Simulation summary

cubic GaN (gallium(III) nitride) (space group F-43m, no. 216), slip by 1/6[11-2] on the (111) plane, twinning-type slip in the glide set, adjacent to an intrinsic stacking fault by LDA on r²SCAN geometries (remark: not checked against measurements) → γ$_{usf}$ above the defect-free crystal, relaxed only along the plane normal 1875 mJ/m², generalized stacking fault energy (GSFE) at the end of the slip path, referenced to the perfect crystal, relaxed only normal to the fault plane -46.1 mJ/m²
cubic ZnTe (zinc telluride) (space group F-43m, no. 216), slip by 1/2[1-10] on the (111) plane, slip between the closely spaced atomic planes (glide set) by HSE06 on r²SCAN geometries (remark: not checked against measurements) → unstable SFE with both in-plane and out-of-plane relaxation 612 mJ/m²
SiC (space group F-43m), slip by 1/6[11-2] on (111), in the glide set, beside an intrinsic fault, as in twinning by LDA on r²SCAN geometries (remark: not checked against measurements) → γ$_{usf}$ above the defect-free crystal, relaxed only along the plane normal 2994 mJ/m², generalized stacking fault energy (GSFE) at the end of the slip path, referenced to the perfect crystal, relaxed only normal to the fault plane -22.6 mJ/m²
cubic GaP (gallium(III) phosphide) (space group F-43m, no. 216), slip by 1/6[11-2] on the (111) plane, glide set, ε$_⊥$ = −3% (tension positive), work against the corresponding fixed normal stress included by PBEsol on r²SCAN geometries (remark: not checked against measurements) → unstable stacking-fault energy, relaxed only along the normal 1563 mJ/m², generalized stacking fault energy (GSFE) at the end of the slip path, relaxed only normal to the fault plane 58.8 mJ/m²
cubic InP (indium(III) phosphide) (space group F-43m, no. 216), slip by 1/6[11-2] on the (111) plane, twinning-type slip in the glide set, adjacent to an intrinsic stacking fault by LDA on r²SCAN geometries (remark: not checked against measurements) → γ$_{usf}$ above the defect-free crystal, relaxed only along the plane normal 1176 mJ/m², generalized stacking fault energy (GSFE) at the end of the slip path, referenced to the perfect crystal, relaxed only normal to the fault plane 23.7 mJ/m²
tetragonal SnO$_2$ (stannic oxide) (space group P4$_2$/mnm, no. 136), glide by [001] on the (010) slip plane, interplanar spacing 0.92 Å at the slip plane by HSE06 on r²SCAN geometries (remark: not checked against measurements) → unstable stacking-fault energy, relaxed only along the normal 3387 mJ/m²
PbSe (space group Fm-3m), slip by 1/2[1-10] on (111) by LDA on r²SCAN geometries (remark: not checked against measurements; the crystal is soft or unstable, so it depends on the cell's height) → unstable SFE with both in-plane and out-of-plane relaxation 364 mJ/m²
IrSi (space group Pnma), slip by [010] on (001), between atomic planes 0.80 Å apart, axes b < a < c by PBEsol on r²SCAN geometries (remark: not checked against measurements) → unstable stacking-fault energy, relaxed only along the normal 2724 mJ/m²
orthorhombic PtGe (platinum monogermanide) (space group Pnma, no. 62), glide by [010] on the (001) slip plane, interplanar spacing at the slip plane 1.07 Å, lattice parameters b < a < c by RPBE on r²SCAN geometries (remark: not checked against measurements) → unstable stacking-fault energy, relaxed only along the normal 1144 mJ/m²
rhombohedral Ga$_2$O$_3$ (gallia) (space group R-3c, no. 167), slip by 1/3[20-2-1] on the (01-12) plane, interplanar spacing 1.43 Å at the slip plane by r2SCAN (remark: not checked against measurements) → unstable stacking-fault energy, relaxed only along the normal 3517 mJ/m², u$_{max}$/u$_{slip}$ on the γ-line, with relaxation only perpendicular to the slip plane 0.71, maximum restoring stress, relaxation along the plane normal only 34.52 GPa
cubic GaAs (gallium(III) arsenide) (space group F-43m, no. 216), slip by 1/2[1-10] on the (111) plane, shuffle set, n = 2×10²⁰ cm⁻³ by LDA on r²SCAN geometries (remark: not checked against measurements) → unstable SFE with both in-plane and out-of-plane relaxation 1033 mJ/m²
cubic AlAs (aluminium arsenide) (space group F-43m, no. 216), slip by 1/6[11-2] on the (111) plane, twinning-type slip in the glide set, adjacent to an intrinsic stacking fault by r2SCAN (remark: not checked against measurements) → γ$_{usf}$ above the defect-free crystal, relaxed only along the plane normal 1357 mJ/m², u$_{max}$/u$_{slip}$ on the γ-line, with relaxation only perpendicular to the slip plane 0.5, maximum restoring stress, relaxation along the plane normal only 18.77 GPa, generalized stacking fault energy (GSFE) at the end of the slip path, referenced to the perfect crystal, relaxed only normal to the fault plane 23.8 mJ/m²